Calculated properties

| Formula | Case | Functional | Remark | Result |
|---|---|---|---|---|
| melt-quenched amorphous InGaZnO4 (quench rate 3 K/ps) | O atom (neighbours Ga at 1.96 Å (which has 4 O), Ga at 1.96 Å (4 O), Zn at 2.13 Å (5 O), In at 2.30 Å (6 O); 2.68 Å from the defect) at an O vacancy (charge +1; the missing O was bonded to 1 In, 1 Ga and 2 Zn; nearest metals In at 1.7 Å, Ga at 2.0 Å, Zn at 2.3 Å, Zn at 2.6 Å and Ga at 3.5 Å) | LAK on r2SCAN geometries | a learned potential made the glass; this form is never the stable one in HSE06 | net s spin on the atom (in its PAW sphere) 0.004 electrons; net p spin on the atom (in its PAW sphere) 0.044 electrons |
| amorphous In-Zn oxide (In:Zn = 1:5) | H atom (neighbours Zn at 1.67 Å (which has 4 O), Zn at 1.72 Å (3 O); nearest O at 2.33 and 2.37 Å) at interstitial H (charge 0; as H on metal; nearest metals Zn at 1.7 Å, Zn at 1.7 Å, Zn at 2.5 Å, Zn at 2.9 Å and Zn at 3.0 Å) | LAK on r2SCAN geometries | a learned potential made the glass; the structure isn't a minimum in HSE06; this form is never the stable one in HSE06 | net s spin on the atom (in its PAW sphere) 0.139 electrons |
| amorphous mixed oxide of indium, gallium and zinc in the atomic proportions 3:1:2 | O atom (neighbours Zn at 2.04 Å (which has 5 O), In at 2.06 Å (4 O), In at 2.09 Å (6 O); 2.65 Å from the defect) at an O vacancy (charge +1; the missing O was bonded to 1 In, 1 Ga and 2 Zn; nearest metals Ga at 1.8 Å, In at 2.0 Å, Zn at 2.6 Å, Zn at 2.8 Å and Zn at 2.9 Å) | LAK on r2SCAN geometries | a learned potential made the glass; the structure isn't a minimum in HSE06; this form is never the stable one in HSE06 | net s spin on the atom (in its PAW sphere) 0.008 electrons; net p spin on the atom (in its PAW sphere) 0.110 electrons |
| amorphous mixed oxide of indium, gallium and zinc in the atomic proportions 1:1:2 | O atom (neighbours Zn at 1.82 Å (which has 3 O), Zn at 1.91 Å (4 O), In at 2.06 Å (5 O); 3.4 Å from the defect) at an O vacancy (charge +1; the missing O was bonded to 1 In and 3 Zn; nearest metals Zn at 1.9 Å, In at 1.9 Å, Zn at 2.3 Å, Zn at 2.5 Å and Zn at 3.5 Å) | HSE06 on r2SCAN geometries | a learned potential made the glass; this form is never the stable one in HSE06 | net s spin on the atom (in its PAW sphere) 0.005 electrons; net p spin on the atom (in its PAW sphere) 0.075 electrons |
| amorphous mixed oxide of indium, gallium and zinc in the atomic proportions 1:3:6 | Zn atom (neighbours O at 1.90, 2.00 and 2.00 Å; nearest metal Zn at 2.84 Å; 1.88 Å from the defect) at an O vacancy (charge +1; the missing O was bonded to 1 Ga and 3 Zn; nearest metals Zn at 1.7 Å, Zn at 1.9 Å, Zn at 2.2 Å, Zn at 2.9 Å and Ga at 2.9 Å) | DFT (r2SCAN) | a learned potential made the glass; this form is never the stable one in HSE06 | net s spin on the atom (in its PAW sphere) 0.023 electrons; net p spin on the atom (in its PAW sphere) 0.025 electrons; net d spin on the atom (in its PAW sphere) 0.010 electrons |
| amorphous mixed oxide of indium, gallium and zinc in the atomic proportions 1:3:2 | Ga atom (neighbours O at 1.78, 1.80 and 1.86 Å; nearest metal Ga at 2.97 Å; 1.76 Å from the defect) at an O vacancy (charge +1; the missing O was bonded to 1 In and 3 Ga; nearest metals Ga at 1.6 Å, Ga at 1.8 Å, Ga at 2.3 Å, In at 2.4 Å and Ga at 3.2 Å) | DFT (r2SCAN) | a learned potential made the glass; this form is never the stable one in HSE06 | net s spin on the atom (in its PAW sphere) 0.032 electrons; net p spin on the atom (in its PAW sphere) 0.065 electrons; net d spin on the atom (in its PAW sphere) 0.018 electrons |
| amorphous In-Zn-O with In:Zn = 2:1 | Zn atom (neighbours O at 1.86, 1.99, 2.00 and 2.03 Å; H at 1.80 Å; nearest metal Zn at 3.00 Å; 1.8 Å from the defect) at an O vacancy holding two H (charge +1; as two H on metals; the missing O was bonded to 3 In and 1 Zn; nearest metals In at 2.2 Å, In at 2.2 Å, In at 2.5 Å, Zn at 2.6 Å and In at 3.3 Å) | HSE06 on r2SCAN geometries | a learned potential made the glass; the structure isn't a minimum in HSE06; this form is never the stable one in HSE06 | net s spin on the atom (in its PAW sphere) -0.015 electrons; net p spin on the atom (in its PAW sphere) -0.005 electrons; net d spin on the atom (in its PAW sphere) 0.080 electrons |
| amorphous In-Ga-Zn oxide (In:Ga:Zn = 1:2:1) | O atom (neighbours Ga at 1.86 Å (which has 5 O), Zn at 1.96 Å (4 O), In at 2.29 Å (5 O); H at 2.18 Å; 2.18 Å from the defect) at interstitial H (charge 0; as H on metal; nearest metals Zn at 1.9 Å, Ga at 2.7 Å, Ga at 3.0 Å, Ga at 3.2 Å and Zn at 3.4 Å) | LAK on r2SCAN geometries | a learned potential made the glass; the structure isn't a minimum in HSE06; this form is never the stable one in HSE06 | net s spin on the atom (in its PAW sphere) 0.009 electrons; net p spin on the atom (in its PAW sphere) 0.153 electrons |
| amorphous Ga2O3 | Ga atom (neighbours O at 1.84, 1.85, 1.86 and 1.95 Å; nearest metal Ga at 2.95 Å; 2.09 Å from the defect) at an O vacancy (charge +1; the missing O was bonded to 4 Ga; nearest metals Ga at 1.7 Å, Ga at 2.1 Å, Ga at 2.2 Å, Ga at 2.3 Å and Ga at 3.3 Å) | LAK on r2SCAN geometries | a learned potential made the glass; this form is never the stable one in HSE06 | net s spin on the atom (in its PAW sphere) 0.004 electrons; net p spin on the atom (in its PAW sphere) 0.007 electrons; net d spin on the atom (in its PAW sphere) 0.008 electrons |
| amorphous mixed oxide of indium, gallium and zinc in the atomic proportions 5:1:6 | O atom (neighbours Zn at 1.91 Å (which has 4 O), Zn at 1.97 Å (4 O), Zn at 2.01 Å (5 O), In at 2.30 Å (6 O); 2.37 Å from the defect) with the most spin in its sphere at interstitial H (charge 0; as H on metal; nearest metals Zn at 1.6 Å, Zn at 1.8 Å, Zn at 2.4 Å, Zn at 3.2 Å and Zn at 3.3 Å) | HSE06 on r2SCAN geometries | a learned potential made the glass; the structure isn't a minimum in HSE06; this form is never the stable one in HSE06 | net s spin on the atom (in its PAW sphere) 0.006 electrons; net p spin on the atom (in its PAW sphere) 0.261 electrons |
| amorphous Ga-Zn-O with Ga:Zn = 5:1 | Ga atom (neighbours O at 1.84, 1.87, 1.91, 1.97 and 2.08 Å; nearest metal Ga at 2.89 Å; 4.48 Å from the defect) at an O vacancy (charge +1; the missing O was bonded to 1 Ga and 2 Zn; nearest metals Ga at 1.9 Å, Zn at 2.3 Å, Zn at 2.5 Å, Ga at 3.3 Å and Ga at 3.5 Å) | LAK on r2SCAN geometries | a learned potential made the glass; this form is never the stable one in HSE06 | net s spin on the atom (in its PAW sphere) 0.002 electrons; net p spin on the atom (in its PAW sphere) 0.002 electrons; net d spin on the atom (in its PAW sphere) 0.001 electrons |
| amorphous Ga-Zn-O with Ga:Zn = 1:5 | Zn atom (neighbours O at 1.94, 1.97, 1.99 and 2.16 Å; H at 1.77 Å; nearest metal Zn at 2.69 Å; 1.77 Å from the defect) at interstitial H (charge 0; as H on metal; nearest metals Zn at 1.8 Å, Zn at 1.8 Å, Zn at 2.6 Å, Zn at 2.7 Å and Zn at 3.1 Å) | HSE06 on r2SCAN geometries | a learned potential made the glass; the structure isn't a minimum in HSE06; this form is never the stable one in HSE06 | net s spin on the atom (in its PAW sphere) -0.014 electrons; net p spin on the atom (in its PAW sphere) -0.002 electrons; net d spin on the atom (in its PAW sphere) 0.067 electrons |
| amorphous mixed oxide of indium, gallium and zinc in the atomic proportions 2:1:3 | Zn atom (neighbours O at 1.89, 1.92, 2.02 and 2.16 Å; nearest metal Zn at 2.66 Å; 2.46 Å from the defect) at an O vacancy (charge +1; the missing O was bonded to 1 In and 2 Zn; nearest metals In at 1.4 Å, Zn at 2.5 Å, Zn at 2.8 Å, In at 3.0 Å and Zn at 3.2 Å) | DFT (r2SCAN) | a learned potential made the glass; this form is never the stable one in HSE06 | net s spin on the atom (in its PAW sphere) -0.002 electrons; net p spin on the atom (in its PAW sphere) 0.000 electrons; net d spin on the atom (in its PAW sphere) 0.007 electrons |
| amorphous In-Zn-O with In:Zn = 1:3 | Zn atom (neighbours O at 2.08, 2.09, 2.12, 2.12 and 2.18 Å; H at 1.89 Å; nearest metal Zn at 2.82 Å; 1.89 Å from the defect) at interstitial H (charge 0; as H on metal; nearest metals Zn at 1.9 Å, Zn at 2.2 Å, Zn at 2.7 Å, Zn at 2.7 Å and Zn at 2.9 Å) | LAK on r2SCAN geometries | a learned potential made the glass; this form is never the stable one in HSE06 | net s spin on the atom (in its PAW sphere) -0.006 electrons; net p spin on the atom (in its PAW sphere) 0.002 electrons; net d spin on the atom (in its PAW sphere) 0.035 electrons |
| amorphous mixed oxide of indium, gallium and zinc in the atomic proportions 4:1:1 | In atom (neighbours O at 2.03, 2.10, 2.12 and 2.15 Å; nearest metal In at 3.04 Å; 2.24 Å from the defect) at an O vacancy (charge +1; the missing O was bonded to 4 In; nearest metals In at 1.8 Å, In at 2.1 Å, In at 2.2 Å, In at 2.6 Å and In at 3.6 Å) | HSE06 on r2SCAN geometries | a learned potential made the glass; this form is never the stable one in HSE06 | net s spin on the atom (in its PAW sphere) 0.006 electrons; net p spin on the atom (in its PAW sphere) 0.007 electrons; net d spin on the atom (in its PAW sphere) 0.004 electrons |
| amorphous In-Zn-O with In:Zn = 1:2 | O atom (neighbours Zn at 1.95 Å (which has 4 O), Zn at 2.03 Å (5 O), In at 2.11 Å (4 O), In at 2.23 Å (6 O); 3.04 Å from the defect) at an O vacancy (charge +1; the missing O was bonded to 2 In and 2 Zn; nearest metals In at 2.0 Å, Zn at 2.3 Å, Zn at 2.5 Å, In at 2.7 Å and Zn at 3.2 Å) | DFT (r2SCAN) | a learned potential made the glass; it may ionize in a larger cell; this form is never the stable one in HSE06 | net s spin on the atom (in its PAW sphere) 0.006 electrons; net p spin on the atom (in its PAW sphere) 0.055 electrons |
| amorphous Ga-Zn oxide (Ga:Zn = 1:1) | Ga atom (neighbours O at 1.84, 1.84, 1.84 and 1.86 Å; nearest metal Zn at 3.08 Å; 4.78 Å from the defect) at an O vacancy holding two H (charge +1; as H2; the missing O was bonded to 2 Ga and 2 Zn; nearest metals Ga at 1.9 Å, Zn at 2.4 Å, Zn at 3.0 Å, Zn at 3.0 Å and Ga at 3.1 Å) | HSE06 on r2SCAN geometries | a learned potential made the glass; this form is never the stable one in HSE06 | net s spin on the atom (in its PAW sphere) 0.013 electrons; net p spin on the atom (in its PAW sphere) 0.010 electrons; net d spin on the atom (in its PAW sphere) 0.001 electrons |